First-principles data

Calculations on the reaction MoO2Br2* + Si* → MoO2Br* + SiBr* on Si-terminated tetragonal MoSi2(112) with RPBE//rev-vdW-DF2 yield a reaction barrier referenced to the separately adsorbed reactants of 1.00 eV. With r2SCAN+rVV10//rev-vdW-DF2, we obtain for the reaction MoCp(CO)2(NO)* + O* → MoCp(CO)(NO)* + CO2* on Mo(321) (remark: the same calculation in rev-vdW-DF2 missed its lab check; only an estimate, as no saddle converged; further bonds break past the saddle) a reaction barrier referenced to the separately adsorbed reactants of 2.65 eV. Calculations on the elementary step NH$_3$* + I* → NH$_2$* + HI* on Ni/Si-terminated NiSi(111) with r2SCAN+rVV10//rev-vdW-DF2 (remark: the same calculation in rev-vdW-DF2 missed its lab check) yield a reaction barrier referenced to the separately adsorbed reactants of 1.71 eV. With rev-vdW-DF2, we obtain for the reaction Al(CH3)2Cl2* + RhCl2* → Al(CH3)Cl2* + Rh(CH3)Cl2* on the Al/Rh-terminated RhAl(110) surface (remark: this method missed its lab check; a lower path, on which other bonds change too, may exist) a reaction barrier referenced to the separately adsorbed reactants of 1.10 eV. With RPBE//rev-vdW-DF2, we obtain for the reaction 2 NH* → NH2* + N* on N/Ti-terminated TiN(100) a reaction barrier referenced to the separately adsorbed reactants of 1.52 eV. With r2SCAN+rVV10//rev-vdW-DF2, we obtain for the reaction Ir(MeCp)(chd)* + O* → Ir(cyclo[C(CH2)CHCHCHCH])(chd)* + OH* on Ir(111) precovered with 5.0 O per nm² (1.61 nm² cell, chd: 1,3-cyclohexadiene) (remark: the same calculation in rev-vdW-DF2 missed its lab check on clean surfaces' barriers) a reaction barrier referenced to the separately adsorbed reactants of 1.23 eV. With optB88-vdW//rev-vdW-DF2, we obtain for the elementary step acac* + H$_2$O* -> Hacac* + OH* on the Co(0001) surface (Hacac: acetylacetone (enol), acac: acetylacetonate) (remark: the same calculation in rev-vdW-DF2 missed its lab check) a reaction barrier referenced to the separately adsorbed reactants of 0.28 eV. With rev-vdW-DF2, we obtain for the reaction Ru(EtCp)(dmpd)* + O* → Ru(dmpd)* + cyclo[C(CH2CH3)(O)CHCHCHCH]* on Ru(0001) (dmpd: 2,4-dimethylpentadienyl) (remark: this method missed its lab check; an adsorbed state has a lower form, perhaps behind a barrier; a lower path, on which other bonds change too, may exist; a lower minimum lies just before the saddle; only an estimate, as no saddle converged) a reaction barrier referenced to the separately adsorbed reactants of 2.44 eV. With RPBE//rev-vdW-DF2, we obtain for the conversion of adsorbed CH$_3$ and adsorbed oxygen into adsorbed CH$_2$ and adsorbed OH on Pt(111) a reaction barrier referenced to the separately adsorbed reactants of 1.55 eV. With optB88-vdW//rev-vdW-DF2, we obtain for the Langmuir–Hinshelwood step RhCl(CO)$_2$* + H* → Rh(CO)$_2$* + HCl* on the (111) surface of Rh precovered with 6.0 H per nm² (1.01 nm² cell) (remark: the same calculation in rev-vdW-DF2 missed its lab check on clean surfaces' barriers; only an estimate, as no saddle converged) a reaction barrier referenced to the separately adsorbed reactants of 1.53 eV. With r2SCAN+rVV10//rev-vdW-DF2, we obtain for the reaction AlH(CH3)2* + RuCl2(CO)3* → AlH(CH3)2Cl* + RuCl(CO)3* on the Al-terminated RuAl(100) surface (remark: the same calculation in rev-vdW-DF2 missed its lab check; close to its periodic image, so may depend on the cell's size; only an estimate, as no saddle converged) a reaction barrier referenced to the separately adsorbed reactants of 0.26 eV. With optB88-vdW//rev-vdW-DF2, we obtain for the reaction W(CH3)* + H* → W* + CH4* on W(110) (remark: the same calculation in rev-vdW-DF2 missed its lab check; only an estimate, as no saddle converged) a reaction barrier referenced to the separately adsorbed reactants of 0.86 eV. With rev-vdW-DF2, we obtain for the reaction NiCp2* + H* → Ni(Cp)* + CpH* on Ni-terminated δ-Ni2Si(100) (axes b < a < c) (remark: this method missed its lab check; the path may rise further; only an estimate, as no saddle converged) a reaction barrier referenced to the separately adsorbed reactants of 1.24 eV. With rev-vdW-DF2, we obtain for the reaction N2H4* + CH3O* → CH3OH* + NH2NH* on N-terminated ε-TaN(10-11) (remark: this method missed its lab check) a reaction barrier referenced to the separately adsorbed reactants of 1.12 eV. Calculations on adsorbed H$_2$ + adsorbed I → adsorbed HI + adsorbed H over Cu(111) with rev-vdW-DF2 (remark: this method missed its lab check; probably too high; only an estimate, as no saddle converged) yield a reaction barrier referenced to the separately adsorbed reactants of 1.24 eV. Calculations on the reaction Al(C2H5)2* + ScCl3* → Al(C2H5)2Cl* + ScCl2* on Al/Sc-terminated Al3Sc(111) with r2SCAN+rVV10//rev-vdW-DF2 (remark: the same calculation in rev-vdW-DF2 missed its lab check; a lower path, on which other bonds change too, may exist; only an estimate, as no saddle converged) yield a reaction barrier referenced to the separately adsorbed reactants of 1.09 eV. Calculations on Ni(tmeda)Cl2* + AlCl3* → Ni(tmeda)Cl* + AlCl4* on the Al/Ni-terminated NiAl(110) surface (tmeda: tetramethylethylenediamine) with optB88-vdW//rev-vdW-DF2 (remark: the same calculation in rev-vdW-DF2 missed its lab check; the path may rise further; a lower minimum lies just before the saddle; only an estimate, as no saddle converged; further bonds break past the saddle) yield a reaction barrier referenced to the separately adsorbed reactants of 0.37 eV. With optB88-vdW//rev-vdW-DF2, we obtain for the surface step NiCl$_2$* + SiI$_3$* → NiCl* + SiClI$_3$* on the silicon-terminated (111) face of NiSi$_2$ (remark: the same calculation in rev-vdW-DF2 missed its lab check; only an estimate, as no saddle converged; the top lies below the separated reactants or products) a reaction barrier referenced to the separately adsorbed reactants of 0.24 eV. With RPBE//rev-vdW-DF2, we obtain for the elementary step Al(C$_2$H$_5$)$_3$* + TiF$_4$* → Al(C$_2$H$_5$)$_3$F* + TiF$_3$* on the Al-terminated (110) surface of γ-TiAl (remark: only an estimate, as no saddle converged) a reaction barrier referenced to the separately adsorbed reactants of 0.71 eV.